First-principles data

1. Cd3ZnTe4 (Amm2), +1.5% uniaxial strain along [100]: r2SCAN meta-GGA calculated min. direct gap 1.160 eV
2. Cu2CdSnSe3Te (Cm), -1.5% biaxial strain in the (010) plane, other dimensions held: r²SCAN0 calculated min. direct gap 1.486 eV